| Compound | Symmetry | Case | Functional | Remark | Result |
|---|---|---|---|---|---|
| SrAuZnSi2 | #119 | - | HSE | doubtful: it includes the strain energy of another functional's geometry | formation energy -0.43 eV atom⁻¹ |
| AgZn2InTe4 | #121 | lead on the indium site, 1 in 4 | GGA-PBEsol | - | substitution energy 0.95 eV |
| Hg7Se3Te4 | #8 | gallium on the mercury site (site 6 of 7), 1 in 21 | GGA-PBEsol | - | substitution energy -0.19 eV |
| SrIr2CuGa4 | R-3m | (11-20) surface, 4.2 Å film | GGA-PBEsol | doubtful | average DOS within approximately ±0.2 eV of the Fermi level 0.493 states/eV per atom |
| IrPdGe2 | Pmn21 | (100) surface, 7.3 Å film | HISS+SOC | - | computed band-gap energy 0.00 eV |
| TaAg2Pt2 | #8 | - | SevenNet-0 (machine-learned potential) | - | polycrystalline transverse sound velocity 1.692 km s⁻¹; Debye temperature Θ_D from the average sound velocity 223.3 K |
| In4GaAl2N7 | Cm | Pb substituting for In (site 1 of 4), 1 in 8 | r²SCAN | - | lattice constant a 14.76 Å; b 3.350 Å; length of lattice vector c 8.306 Å; mean dopant–neighbour distance over the 4 closest atoms 2.248 Å; volumetric strain based on volume per atom 1.729 % |
| α-Li2O | - | silicon on the oxygen site, 1 in 16 | SevenNet-l3i5 (machine-learned potential) | - | substitution energy 9.60 eV |
| Sc3Ti5N8 | #166 | - | GGA-PBEsol | - | average DOS within approximately ±0.4 eV of the Fermi level 0.337 states/eV per atom; shear modulus (VRH average) 193.8 GPa; Hill-averaged Young's modulus 467.9 GPa; stiffness matrix element C11 516.8 GPa; stiffness matrix element C12 133.2 GPa; stiffness matrix element C13 147.9 GPa |
| La6GeSe5 | #12 | iodine on the selenium site (site 3 of 3), 1 in 15 | HSE12s | - | average DOS within approximately ±0.4 eV of the Fermi level 0.407 states/eV per atom |
| LaFe4Al8 | #12 | zinc on the aluminum site (10-fold site), 1 in 16 | vdW-DF-C09 | - | average DOS within approximately ±0.4 eV of the Fermi level 0.642 states/eV per atom; spin polarization P close to the Fermi level -31.42 %; net spin magnetization integrated over the cell 11.77 Bohr magnetons; maximum local spin moment 1.569 Bohr magnetons |
| Sr2In2Al | C2/m | (100) surface, 10.4 Å film | GGA-PBEsol | - | surface energy σ 0.91 J/m2 |
| Li2MnTeO6 | #5 | neutral oxygen vacancy (site 2 of 3), 30-atom cell | GGA-PBEsol | - | net spin magnetization integrated over the cell 9 Bohr magnetons; maximum local spin moment 2.446 Bohr magnetons |
| Si2SSe3 | #8 | antimony on the silicon site, 8.33% Sb | B3PW91 | - | computed largest energy gap near the Fermi level 1.597 eV; computed E_gap (HOMO-LUMO) 1.348 eV; net spin magnetization integrated over the cell 1 Bohr magnetons; maximum local spin moment 0.224 Bohr magnetons |
| MnRe3Au4Ga8 | #42 | - | GGA-PBEsol | - | magnetic moment 0.21 μB/atom |
| Mn3CuAl4 | #123 | neutral manganese-on-copper antisite defect, 32-atom cell | PBEsol+DMFT | - | largest long-lived d-shell local moment in the paramagnetic state 2.603 Bohr magnetons; largest instantaneous d-electron local moment 2.983 Bohr magnetons |
| Ge4S2SeTe | #11 | - | HSE | doubtful: it includes the strain energy of another functional's geometry | formation energy -0.09 eV atom⁻¹ |
| HfSn3O8 | #8 | antimony on the tin site (site 1 of 3), 1 in 9 | GGA-PBEsol | - | computed largest energy gap near the Fermi level 1.980 eV; computed E_gap (HOMO-LUMO) 0.000 eV |
| TaPdTe2 | #14 | 2D sheet, 1 layer | PET-OMAD-S (machine-learned potential) | doubtful: it includes the strain energy of another functional's geometry | formation energy -0.35 eV atom⁻¹ |
| (100) Ti2NiP surface | #11 | 9.1 Å film | r²SCAN | - | surface energy σ 2.41 J/m2 |
| (11-20) YScPd2Ga2 surface | #164 | 6.6 Å film | WC | - | computed band-gap energy 0.00 eV |
| HfWSi | #62 | scandium on the hafnium site, 1 in 8 | LDA | - | average DOS within approximately ±0.4 eV of the Fermi level 0.375 states/eV per atom |
| Zr4Pt2Pd2Al3Ga | #44 | - | HSE | - | computed band-gap energy 0.00 eV |
| (110) CaAgGa4 surface | #12 | 10.2 Å film | HSE | - | average DOS within approximately ±0.2 eV of the Fermi level 0.305 states/eV per atom |